crystal  symmetry  method  result  expt.
spinel zinc gallium oxide  -  revPBE  lattice constant a 8.506 Å  a = 8.37 Å (spinel)
α-Bi2O2(SeO3)  Aem2  DFT (LDA)  computed band gap 2.7 eV  -
LaOBr (lanthanum oxide bromide)  P4/nmm  LAK  energy of formation -3.3 eV/atom  -
NaB3O5 (sodium triborate)  P21/c  DFT-PBE  lattice constant a 9.223 Å; lattice constant b 11.129 Å; lattice constant c 12.226 Å; cell angle β 91.13 degrees  -
B3 Cs1 Ge1 O7  Pna21  rev-vdW-DF2  computed band gap 4.6 eV  band gap 5.76 eV
7M-calcium pyrotantalate  -  r2SCAN+rVV10, corrected for spin-orbit coupling  energy of formation -3.4 eV/atom  -
orthorhombic perovskite neodymium scandium oxide  -  vdW-DF3-opt2  bulk modulus 170 GPa  -
zircon-type LuPO4  I41/amd  revPBE+D3  lattice constant a 6.817 Å; lattice constant c 5.996 Å  a = 6.798, c = 5.961 Å (zircon)